Simulation summary

ordered CdTe0.125S0.375Se0.5 (R3m, rhombohedral) | PET-OMat-S (machine-learned potential) | elastic Debye temperature: 185.1 K
PtNiCo2Si8 (P2/m, monoclinic) | GFN1-xTB (tight binding) | elastic Debye temperature: 219.8 K
ordered Cs0.75K0.25Cl (Im-3m, cubic) | PBE | elastic Debye temperature: 154.1 K
Fe3Co3LiSi2Ge2 (R3m, rhombohedral) | PET-OMat-S (machine-learned potential) | elastic Debye temperature: 478.7 K